Calculated properties

SbScZr2 (Cmcm) by derived from r²SCAN, and from the RPA on the lowest face (on RPBE's orbitals, with r²SCAN's relaxation) => shear modulus × atomic spacing / surface energy (RPA) 11.7
LaNi2Rh3 (P6/mmm) by r²SCAN => volume 16.0 Å³/atom